Simulation summary

r²SCAN gives Ni2 Ru1 Ta1 (#139) an abs(m_spin) on Ni (SOC) of 0.48 μ_B, an abs(m_spin) on Ru (SOC) of 0.42 μ_B and a spin contribution to the total magnetic moment with SOC of 1.14 μB per formula unit. r2SCAN+U gives Ba2 In1 O6 Pu1 (#87) an abs(m_spin) on Pu (SOC) of 2.57 μ_B. r²SCAN gives Ir4 Sr3 Zn2 (#12) an abs(m_spin) on Ir (SOC) of 0.22 μ_B and a spin contribution to the total magnetic moment with SOC of 0.84 μB per formula unit. r²SCAN gives Cr2 Hf1 Li3 S6 (#12) an abs(m_spin) on Cr (SOC) of 3.07 μ_B. r²SCAN predicts that Br1 F1 Pu1 (#129) has an abs(m_spin) on Pu (SOC) of 5.03 μ_B. r²SCAN predicts that V2IrAl (F-43m) has an abs(m_spin) on Ir (SOC) of 0.22 μ_B and a spin contribution to the total magnetic moment with SOC of 1.97 μB per formula unit. r²SCAN gives Au3 Cu1 F9 (#20) an abs(m_spin) on Cu (SOC) of 0.76 μ_B and a spin contribution to the total magnetic moment with SOC of 0.99 μB per formula unit. r²SCAN gives Fe1 Ir3 (#12) an abs(m_spin) on Fe (SOC) of 3.17 μ_B.